Formula  Symmetry  Case  Theory  Remark  Result
bare (010) surface of NiSi (space group Pnma, b < a and b < c)  -  surface Ni atom (bonded to 4 Si, and to Cl of the adsorbate; 0.2 Å above the adsorbate-free surface's top heavy atom; one of 2 alike) beside intact adsorbed SOCl2, adsorbate coverage of 0.89 per nm²  PBEsol ΔSCF on r2SCAN+rVV10 geometries  its lab check passed, but had no case like this; the thin slab distorts; the surface is metastable, as it has a lower form; its calibration, in a metal, may not carry over; at best metastable, as a reacted form is lower  Ni 2p3/2 BE (vs. EF, one-point calibration to experiment) 852.89 eV
V_O near the a-Al2O3/a-In3GaZn2O8 interface  -  interface 1, depth 3.2 Å into a-Al2O3, first shell of 3 Al, Fermi energy at the a-In3GaZn2O8 VBM, molecular O2 as reference  HSE06  one site in one model; not converged with the cell's size; a lower structure may be missing; not checked against measurements  formation energy (q = +2) -1.56 eV
Al2O3/Al0.25Ga0.75N(0001) interface  -  O atom (bonded to 3 Al at 1.77 to 2.01 Å; 4.5 Å from the defect's centre; 5.1 Å into the amorphous Al2O3 from the interface at the N face (000-1) of Al0.25Ga0.75N) at an O vacancy (charge +2; 3.2 Å into the amorphous Al2O3 from the interface at the N face (000-1) of Al0.25Ga0.75N) in a stack  HSE06 ΔSCF  atoms' shifts narrowly missed their lab check; one small model of the interface; the glass has partly ordered; includes a wider rearrangement of the stack; atoms move off their sites  O 1s core-level shift relative to the same atom in the defect-free structure 0.01 eV
cubic boron nitride  -  P_B defect, uncharged defects at 1E20/cm3, 300 K, relaxation-time approx.  PBEsol (partly with r2SCAN force constants) + T-matrix and Boltzmann transport  the same calculation in r2SCAN missed its lab check; from a small supercell, whose images affect the defect strongly  upper cutoff frequency for 50% of the cumulative phonon thermal conductivity 5.9 THz; phonon mean free path at 50% cumulative thermal conductivity 390 nm
two layers of pseudomorphic Ti on Ta(110)  -  -  r2SCAN+rVV10  the added element's arrangement is assumed  work function φ 4.11 eV
amorphous form of InGaZnO4  -  In atom (bonded to 6 O; 3.48 Å from the defect) at interstitial H (charge +1; as a hydroxyl; nearest metals In at 2.4 Å, Zn at 2.5 Å, Zn at 2.6 Å, In at 2.6 Å and Ga at 2.7 Å)  r2SCAN  not checked against measurements; a learned potential made the glass; without the cell's charged background, about 0.2 eV higher per unit of positive charge; with the core hole its sign may differ  initial-state In 1s core-level shift (CLS) from the mean In binding energy in the defect-free film 0.15 eV; In 1s binding energy shift without final-state effects, relative to the same atom in the absence of the defect 0.05 eV
amorphous SiOₓ with x = 1.5 (modelled as Si44O66)  -  reaction Si-O + H2O → Si-OH + H-O of one molecule with one Si-O bond, lowest found in a search over such bonds  r2SCAN+rVV10  barely checked against measurements; the glass is a bond-switching model; probably about 0.2 eV too low, to judge by coupled cluster on molecules  transition-state energy relative to the gas-phase molecule and pristine glass 0.41 eV
clean Mo(110) surface versus an a-SiO2 surface with 4.1 OH groups per nm²  -  initial uptake of MoOCl4 after the inhibitor butanal (100 Pa; a full layer wherever it stays), precursor partial pressure 10 Pa  transition-state theory on optB88-vdW//r2SCAN+rVV10 (no better than guessing on published processes)  r2SCAN+rVV10 missed its lab check on sticking probabilities; first steps on ideal surfaces, not a film's selectivity; one patch of a glass that a learned potential made; the limits are for a further step that takes 1 s or no time; the slab has a lower form; this approach missed its lab check on selectivity; uptake on Mo(110) is rough  lower estimate of log10 of the relative uptake rate, Mo(110) vs. SiO2, at T = 400 °C -5.8; lower estimate of log10 of the relative uptake rate, Mo(110) vs. SiO2, at T = 550 °C -6.2; upper bound for the uptake rate on Mo(110) relative to that on SiO2, as log10, at 400 °C 1.9; upper bound for the uptake rate on Mo(110) relative to that on SiO2, as log10, at 550 °C -3.7
β-gallia  C2/m, no. 12  (V_Ga–F_O) defect complex, charge +1, spin 3/2, on the Ga site with 4 O at a mean 1.84 Å and the O site with 3 Ga at a mean 1.91 Å, about Cs symmetry, nucleus: O with 3 Ga at 2.01 to 2.06 Å, 3.03 Å from the atom with the most spin  PBEsol on HSE06 geometries  the ground state is unsure  ¹⁷O isotropic hyperfine coupling constant -9.55 MHz; axial component of the ¹⁷O hyperfine tensor, (A∥ − A_iso)/2 -33.4 MHz; ¹⁷O quadrupole coupling constant -9.61 MHz; site spin magnetisation (Voronoi-cell integration) 0.672 electrons
germanium  Fd-3m, no. 227  Al substituting for Ge at the 90° Shockley partial, Burgers vector 1/6⟨112⟩, line along ⟨110⟩, glide plane (111), core structure: glide set, with the double-period reconstruction, one defect per 16.1 Å of line  dielectric-dependent r2SCAN hybrid on r2SCAN geometries  the same calculation in r2SCAN missed its lab check in Si; an electronic state is unsure  binding energy to the dislocation in charge state -1 (positive = attractive) 0.34 eV
amorphous Al2O3 with 7.2 OH/nm²  -  reaction O-[C3H9Si]* + Mo(NMe2)4 → O-Mo(NMe2)3* + [C3H9Si]NMe2 (Mo(NMe2)4 = tetrakis(dimethylamido)molybdenum) at a full inhibitor layer of (dimethylamino)trimethylsilane (bound by SiMe3(NMe2) + H* → SiC3H9* + C2H7N; 2.7 per nm²), less one molecule per cell,, 1.11 nm² surface unit cell, gas-phase pressure of 10 Pa  transition-state theory on optB88-vdW//r2SCAN+rVV10  not checked against measurements; an unconfirmed saddle; one patch of a glass that a learned potential made; the separated products may be too high; the slab has a lower form; with estimated vibrations  common logarithm of the net per-site reaction rate in s⁻¹ at 150 °C, competition from other reactions ignored -15.3; common logarithm of the net per-site reaction rate in s⁻¹ at 250 °C, competition from other reactions ignored -13.3; common logarithm of the net per-site reaction rate in s⁻¹ at 350 °C, competition from other reactions ignored -11.9
HZO  Pc, no. 7  (H_i–Y_Zr) defect complex, polar orthorhombic phase, Hf and Zr in alternate (001) planes, charge 0, C1 symmetry, local vibrational mode: the 2nd highest of 3, a bend or wag of H across its bond to O  r2SCAN  -  wave number within the harmonic approximation 958 1/cm; harmonic wavenumber after ¹⁶O → ¹⁸O isotopic substitution of one oxygen atom 0.97 Å from the defect's hydrogen 955 1/cm
H-containing amorphous SiBCN (8 at.% H, simulated as Si28B24N54C8H10)  -  reaction Si-N + HF → Si-F + H-N of one molecule with one Si-N bond, at the bond with the most stable TS found  r2SCAN on r2SCAN+rVV10 geometries  barely checked against measurements; the glass is a bond-switching model; this glass's gap and easiest reactions may be those of defects; probably about 0.2 eV too low, to judge by coupled cluster on molecules; the molecule may have easier ways to react; the attacked bond doesn't fully break  transition-state energy above the molecule's lowest state beside the bond 0.17 eV
aqueous cleavage of the Si-O bond of Si(CH3)2(OSi(CH3)3)-OSi(CH3)3 by OH⁻  -  1 M etchant, 3 more waters treated explicitly, associative channel  PBE0-D3(BJ)/SMD//B3LYP-D4  this method missed its lab check  Gibbs free energy of the reactant complex relative to the separated reactants at 25 °C 30.5 kJ/mol; free energy of the adduct intermediate relative to the isolated reactants at 25 °C 93.3 kJ/mol; Gibbs energy of the Si–O cleavage transition state (TS2) at 25 °C measured from the reactants at infinite separation 99.7 kJ/mol; G(product complex) − G(separated reactants) at 25 °C 12.2 kJ/mol
intermediate formed when NbF5 undergoes gas-phase ligand exchange with AlI3 to yield NbF4I and AlFI2  -  spin multiplicity 1, containing both the breaking and the forming bonds  ωB97X-D3(BJ)  -  Nb–F distance (bond broken in the reaction) 2.11 Å; niobium-fluorine bond order from Mayer analysis for the bond that the reaction breaks 0.35; Al–I distance (bond broken in the reaction) 2.60 Å; aluminum-iodine bond order from Mayer analysis for the bond that the reaction breaks 0.65; r(Nb–I) for the bond made in the reaction 2.88 Å; Mayer bond order for the niobium–iodine bond established in the course of the reaction 0.74
gas-phase oxidative addition Cu(hfac) + H2 → CuH2(hfac)  -  hfac: hexafluoroacetylacetonate  PW6B95-D3(BJ) on a saddle from the learned potential OrbMol-v2  not checked against measurements; DFT didn't confirm this saddle  transition-state electronic energy relative to the separated reactants (triplet path, step 2 of 2) 297.4 kJ/mol
amorphous Si3N4 with 4.3 NH2 and 4.3 NH per nm²  -  reaction [C6H3N3]H* + RuO4 → [C6H3N3]ORuO2(OH)* at a full inhibitor layer of benzotriazole (bound by benzotriazole + NH2* → C6H4N3* + NH3; 3.4 per nm²), less one molecule per cell,, 1.16 nm² cell, gas at 10 Pa  transition-state theory on HSE06-D3(BJ)//r2SCAN+rVV10  not checked against measurements; its edge-sharing tetrahedra may be unusually reactive; one patch of a glass that a learned potential made; the slab has a lower form; with estimated vibrations  common logarithm of the net per-site reaction rate in s⁻¹ at 150 °C, competition from other reactions ignored -3.6; common logarithm of the net per-site reaction rate in s⁻¹ at 250 °C, competition from other reactions ignored -2.8; common logarithm of the net per-site reaction rate in s⁻¹ at 350 °C, competition from other reactions ignored -2.2
4H-silicon carbide  P63mc, no. 186  Ni_Si defect, 4H polytype, charge 0, spin 1, on the hexagonal site of Si, about Cs symmetry, nucleus: Ni with 4 C at 1.95 to 1.97 Å, part of the defect and with the most spin  DD-PBE0 on HSE06 geometries  transition-metal guests' couplings missed their lab check; the orbital term is left out, and may be large  ⁶¹Ni anisotropic hyperfine coupling (A∥ − A_iso)/2 -21.0 MHz
pristine aluminum (111) substrate  -  surface Al atom (bonded to 9 Al, and to Cl of the adsorbate; 0.1 Å above the adsorbate-free surface's top heavy atom; one of 2 alike) beside intact adsorbed BCl3, adsorbate coverage of 0.91 per nm²  PBEsol ΔSCF on r2SCAN+rVV10 geometries  its lab check passed, but had no case like this  Al 2p3/2 BE (vs. EF, one-point calibration to experiment) 73.03 eV; ΔBE(Al 2p3/2) vs. the substrate peak 0.39 eV
oxygen-vacancy–hydrogen complex near the interface of an amorphous Al2O3 film on amorphous InGaZnO4  -  at a depth of 1.5 Å in amorphous InGaZnO4 from interface 1  r2SCAN  one site in one model; shallow levels aren't counted; the passivant doesn't stay bonded at the defect; a nearby site is lower; a lower state of another sort isn't counted  q for E_VBM ≤ EF ≤ E_CBM in a-InGaZnO4 3 e
decomposition of *RuH2(PF3)4 to *RuH2(PF3)3 and *PF3 on CO-modified Ru(0001) (CO coverage 5.7 nm⁻²)  -  simulation cell of 1.59 nm² in the surface plane  harmonic transition-state theory on RPBE//rev-vdW-DF2  further bonds break past the saddle  log₁₀(k_−1/s⁻¹), reverse step, per site with θ = 1 for each reacting adsorbate, T = 300 °C -8.2; log₁₀ of the reaction probability per gas-surface collision at 300 °C, without blocking by the layer -24.3
cleavage of the RuI–O bond in gas-phase RuOI  -  -  ωB97M-V//ωB97X-D3(BJ)  not checked against measurements; unsure, as CCSD(T) disagrees; a ground state's spin is unsure  ΔE_diss(0 K) 4.39 eV
amorphous SiO2 with 4.1 Si-CH3 per nm²  -  band of the Si-C stretch of CH3 bonded to Si (mixed with the motion of the slab's own bonds; 4 modes per cell), lateral cell size 1.5 nm²  r2SCAN+rVV10  one small patch, and a learned potential made the glass; less sure, as it couples to atoms that were held  assigned motion's contribution to the vibrational band 59 %
ZrO2 (polar orthorhombic Pca2₁) doped with Sc on 12.5% of the cation sublattice and charge-balanced by vacancies on 3.12% of O sites  -  zero stress, single Zr28Sc4O62 SQS, homogeneous polarization switching via the tetragonal phase  PBEsol  the same calculation in r2SCAN+rVV10 missed its lab check; the polar phase is strongly distorted; real films switch at far lower fields  ideal coercive field from the steepest point of the switching energy profile, forward 6.0 MV/cm; intrinsic coercive field from the maximum slope of the switching path, backward 5.1 MV/cm